Computed values

Formula & Symmetry & System & Method & Remark & Result \\
\hline
Sn-alloyed RP Sr$_{4}$Ti$_{3}$O$_{10}$ (1 Ti → Sn per 2 f.u.) & - & stress-free, space group C2/m, the ideal Ruddlesden-Popper cell's axes a ≤ b, single domain at 0 K and fixed strain & GGA-PBEsol & the same calculation in r2SCAN+rVV10 missed its lab check & mean static permittivity 114; static permittivity along a 149; static permittivity along b 150; static permittivity along c 43.0 \\
anatase TiO2 with 1 Sr for Ti and 2 interstitial H in 8 formula units & - & lowest arrangement found, stress-free, space group P2 & HSE06 on r2SCAN+rVV10 geometries & not checked against measurements & computed band gap 3.7 eV \\
rutile SnO2 & P42/mnm & Ga on Sn's site, charge +1, spin 1, about C2v symmetry, nucleus: Ga with 6 O at 1.90 to 2.21 Å, part of the defect, 2.21 Å from the atom with the most spin & r2SCAN on HSE06 geometries & - & quadrupole coupling eQVzz/h of ⁶⁹Ga 24.1 MHz; net spin on the atom (in its Voronoi cell) -0.013 electrons \\
clean (111) surface of rhodium & - & C atom (in C6H5CoO; bonded to O and Co, and to 3 Rh of the surface) of the adsorbed product of the step CoCp(CO)2 → Co(C5H5)(CO)* + CO*, coverage 1.01 per nm² & PBEsol ΔSCF on r2SCAN+rVV10 geometries & its lab check passed, but had no case like this; the product may have lower forms & core-level C 1s binding energy (from the Fermi level, calibrated to one measured line) 285.50 eV \\
the gas-phase dissociative ionization e⁻ + BMe(OMe) → B(OMe)⁺ + CH3 + 2 e⁻ & - & - & ωB97M-V//ωB97X-D3(BJ) & not checked against measurements & thermochemical threshold energy at 0 K 11.34 eV \\
bare tungsten(110) & - & reaction MoCl5 → MoCl4* + Cl* at a full inhibitor layer of trimethylamine (bound by NMe3 → C3H8N* + ½ H2; 3.4 per nm²), 1.48 nm² cell & r2SCAN+rVV10 & - & reacting Mo-Cl distance at the transition state 3.10 Å; reacting Mo-W distance at the transition state 3.19 Å; reacting Cl-W distance at the transition state 2.46 Å \\
rearranged form of bare C54-TiSi2(001), after adsorbing 5.1 Cl per nm² & - & removal of one surface atom as TiCl(g), 1.57 nm² cell & RPBE//r2SCAN+rVV10 & not checked against measurements; a rebuilt layer, which a real surface needn't reach; an upper bound & removal energy (at the easiest site found, with any ligands taken from the surface) 5.21 eV \\
indium gallium zinc oxide & P2/m & indium-site vacancy ($\mathrm{V_{In}}$), Ga and Zn ordered in rows, charge -2, spin 1/2, on the In site with 6 O at a mean 2.19 Å, about Cs symmetry, nucleus: In with 6 O at 2.11 to 2.29 Å, 3.97 Å from the atom with the most spin, mean of 2 alike & HSE & the isotropic part lacks core polarization & isotropic ¹¹⁵In hyperfine coupling a -2.97 MHz; axial ¹¹⁵In hyperfine coupling b (A∥ = a + 2b) 0.25 MHz \\
amorphous indium gallium oxide with an atomic In:Ga ratio of 3:1 & - & O atom (bonded to 3 In; 3.13 Å from the defect) at an O vacancy holding one H (charge +1; as H on metal; the missing O was bonded to 2 In and 2 Ga; nearest metals Ga at 2.0 Å, In at 2.1 Å, Ga at 2.3 Å, In at 2.7 Å and Ga at 3.3 Å) & LAK on r2SCAN geometries & such values missed their lab check; a learned potential made the glass & quadrupole coupling C_Q of ¹⁷O -3.26 MHz \\
gas-phase dissociation GeF4(thf) → GeF3(thf) + F & - & thf: tetrahydrofuran & B2GP-PLYP-D3(BJ)//ωB97X-D3(BJ) & not checked against measurements & bond dissociation energy at 0 K 5.31 eV \\
(110)-oriented MgF$_{2}$ surface & - & ligand transfer F* + SiCl2(CH3)2 → Cl* + SiFCl(CH3)2, which hands Cl to a top Mg atom (originally bonded to 5 F), 1.58 nm² cell & ωB97M-V//r2SCAN+rVV10 & not checked against measurements; the ligand ends on another atom & reaction energy (from the separated reactants to the separated products) -0.13 eV; desorption energy of the gaseous product 0.83 eV \\
SiMe3(NEt2) adsorbed on amorphous HfO2 with 6.7 OH per nm² & - & coverage 0.84 per nm², intact & ωB97M-V//r2SCAN+rVV10 & not checked against measurements; one small patch, and a learned potential made the glass & adsorption energy (negative if bound) -1.15 eV \\
beta-Si3N4 & P63/m & Sc on Si's site, charge -1, atom: Si with 4 N at 1.66 to 1.75 Å, 3.0 Å from the defect & HSE06 ΔSCF on r2SCAN geometries & such values missed their lab check; the frozen core may make Si's shifts 10 to 20% too large & core-level Si 2p binding-energy shift (relative to the perfect crystal) -0.86 eV \\
In-Ga-Zn oxide (amorphous, 3:1:1 metal atomic ratio) & - & O atom (neighbours Zn at 2.09 Å (which has 4 O), In at 2.14 Å (4 O), In at 2.15 Å (6 O), In at 2.33 Å (5 O); 2.88 Å from the defect) at an O vacancy (charge +1; the missing O was bonded to 4 In; nearest metals In at 2.1 Å, In at 2.2 Å, In at 2.5 Å, In at 2.6 Å and In at 3.6 Å) & r²SCAN & a learned potential made the glass; the structure isn't a minimum in HSE06; this form is never the stable one in HSE06 & net s spin on the atom (in its PAW sphere) 0.004 electrons; net p spin on the atom (in its PAW sphere) 0.058 electrons \\
single Ti adatom on suspended graphene containing a H-passivated divacancy, one H on each of its 4 edge atoms & - & where it lands, in a periodic sheet of 74 atoms & r2SCAN+rVV10 & - & work function (on the atom's side) 3.94 eV \\
free-standing ZrO$_{2}$ slab (parent phase: monoclinic P21/c, orientation: ($\bar{1}$11), cation layers: 3) & - & with 4 × (O replaced by 2 F) on each face per 44 Å² cell & r2SCAN+rVV10 & not checked against measurements & mean bond length of F bound to 3 cations (inside the film) 2.32 Å; mean Bader charge of F bound to 3 cations (inside the film) -0.81 e \\
wurtzite AlN alloyed with Zn and Zr at 16.7% and 16.7% of the cation sites, respectively & - & (0001) film at -1% biaxial strain, one quasi-random Al32Zn8Zr8N48 cell, single domain & GGA-PBEsol & not checked against measurements & piezoelectric constant e33 1.93 C/m²; piezoelectric constant e31 -0.75 C/m²; piezoelectric constant e15 -0.42 C/m²; piezoelectric constant e31,f of a clamped film -1.66 C/m² \\
(010)-oriented YF$_{3}$ surface & - & reaction Y* + 3 F* + H(Me2amd)(g) → Y vacancy + YF2(Me2amd)(g) + HF(g) (Me2amd = N,N'-dimethylacetamidinate) at a top Y atom (originally bonded to 8 F), 1.66 nm² cell & ωB97M-V//r2SCAN+rVV10 & r2SCAN+rVV10 missed its lab check on which materials etch & overall reaction energy per atom removed 6.64 eV \\
amorphous indium zinc oxide with an atomic In:Zn ratio of 2:1 & - & metal with a share of the trapped electrons at an O vacancy holding one H (charge -1; with two electrons trapped on metals) & HSE06 ΔSCF on r2SCAN geometries & not checked against measurements; a learned potential made the glass; most sites may ionize in a larger cell; some sites aren't minima in HSE06; most sites include a lasting rearrangement of the glass; most sites are probably less stable than at charge +1 & scatter (1σ) of the core-level In 3d binding-energy shift (over 4 sites where that is In) 0.12 eV \\
zinc-blende Ge$_{0.5}$Si$_{0.5}$ & - & bromine on the germanium site ($\mathrm{Br_{Ge}}$) & r²SCAN & a lower state may be missing & unpaired electrons (charge +1) 0.0; unpaired electrons (charge 0) 1; local moment on the Br atom (charge 0, in its PAW sphere) 0.07 μB \\
Si dangling bond (backed by two Si and one Ge) with added H near the interface of HfO2/SiO2 on Si0.5Ge0.5(001) strained to Si & - & 0.6 Å into the Si0.5Ge0.5 from interface 1, the upper (001) face of Si0.5Ge0.5 against SiO2 & HISS & one site in one model; shallow levels aren't counted; a lower structure may be missing & stable charge across the gap of Si0.5Ge0.5 0.00 e \\
wurtzite zinc monoxide & - & vacancy on the O sublattice, neutral, 1e20 defects/cm³, 300 K, relaxation-time approximation & HSE06 (partly with r2SCAN force constants) + T-matrix and Boltzmann transport & the same calculation in r2SCAN missed its lab check; a lower structure may have been missed; this charge state may not be the stable one & phonon frequency (below which 50% of the heat is carried) 1.7 THz; phonon mean free path (below which 50% of the heat is carried) 200 nm \\
In-Ga-Zn oxide (amorphous, 2:1:2 metal atomic ratio) & - & In atom (with a share of the trapped electrons; neighbours O at 2.11, 2.14, 2.18, 2.22 and 2.43 Å; nearest metal In at 2.79 Å; 3.56 Å from the defect) at an O vacancy holding one H (charge -1; as H on metal; the missing O was bonded to 1 In, 1 Ga and 1 Zn; nearest metals Ga at 1.9 Å, Zn at 1.9 Å, In at 2.2 Å, In at 3.5 Å and Ga at 3.5 Å) & r2SCAN ΔSCF & not checked against measurements; a learned potential made the glass; it may ionize in a larger cell; metals trap two of the electrons, and in HSE06 such forms are almost never as stable as charge +1; without the cell's charged background, about 0.2 eV higher per unit of positive charge & core-level In 3d binding-energy shift (relative to its element's mean in the defect-free film) -0.55 eV \\
e + TaH$_{3}$ → H + TaH$_{2}$+ + 2e (dissociative ionization, gas phase) & - & - & ωB97M-V//ωB97X-D3(BJ) & not checked against measurements & thermochemical threshold energy at 0 K 10.55 eV \\
In-Ga-Zn oxide (amorphous, 1:1:2 metal atomic ratio) & - & Zn atom (bonded to 4 O; 3.92 Å from the defect) at an O vacancy (charge +2; the missing O was bonded to 1 In, 1 Ga and 2 Zn; nearest metals Zn at 1.7 Å, In at 2.3 Å, Ga at 2.5 Å, Zn at 3.1 Å and Zn at 3.3 Å) & r²SCAN & such values missed their lab check; a learned potential made the glass; includes a lasting rearrangement of the glass & quadrupole coupling C_Q of ⁶⁷Zn -14.1 MHz; field-gradient asymmetry η 0.72 \\
zinc-blende gallium monoarsenide & F$\bar{4}$3m & copper on the gallium site ($\mathrm{Cu_{Ga}}$) & r2SCAN with HSE06 band edges & a further charge may be stable; this method missed its lab check & highest stable charge 0.00 e; lowest stable charge -2 e \\
(0001)-oriented LaF$_{3}$ surface & - & ligand transfer F* + Hhfac → hfac* + HF, which hands hfac to a top La atom (originally bonded to 9 F), 1.33 nm² cell & r2SCAN+rVV10 & the saddle may be that of another motion & zero-point correction to the activation barrier (from the adsorbed state) -0.06 eV; zero-point correction to the transition-state energy (relative to the separated reactants) -0.03 eV \\
wurtzite GaN alloyed with Ca and Ti at 8.33% and 8.33% of the cation sites, respectively & - & (0001) film at -2% biaxial strain, one quasi-random Ga40Ca4Ti4N48 cell, single domain & GGA-PBEsol & not checked against measurements & piezoelectric constant e33 0.87 C/m²; piezoelectric constant e31 -0.47 C/m²; piezoelectric constant e15 -0.40 C/m²; piezoelectric constant e31,f of a clamped film -0.77 C/m² \\
N-for-O substitution in amorphous In-Ga oxide with 1 In to every 1 Ga & - & at an O site originally bonded to Ga at 1.84 Å, Ga at 1.86 Å, In at 2.08 Å & HSE06 (relaxed in HSE06) & a learned potential made the glass; not checked against measurements, and a related check on crystals missed; one site in one model & transition level below conduction band (+1/0) 0.42 eV; transition level below conduction band (0/-1) 0.48 eV; transition level above valence band (+1/-1) 2.21 eV; transition level above valence band (+1/0) 2.24 eV; transition level above valence band (0/-1) 2.18 eV \\
Si(111), with one H on each top Si atom & - & O atom (in C5H9O2; bonded to C, and to Si of the surface; accepting an H bond from O) of reacted acetylacetone (enol) (turned into C5H9O2 (with H from the slab, on Si)), coverage 0.87 per nm² & r2SCAN+rVV10 & other products may be lower & bond length O-C 1.46 Å; bond length O-Si (to the surface) 1.67 Å; hydrogen-bond length from H to its acceptor (accepted from O) 1.82 Å; height above the adsorbate-free surface's top heavy atom 1.7 Å \\
amorphous IrAl & - & melt-quenched, atoms at rest & PBEsol + Kubo-Greenwood & the same calculation in r2SCAN missed its lab check on glasses; a learned potential made the glass & residual resistivity 201 μΩ cm \\
interstitial hydrogen in amorphous indium gallium zinc oxide (In:Ga:Zn = 4:1:1) & - & - & HSE & a learned potential made the glass; not checked against measurements; the RPA puts such levels lower in energy & standard deviation over sites of the transition level (+1/-1, counting only the hydride at -1) 0.14 eV \\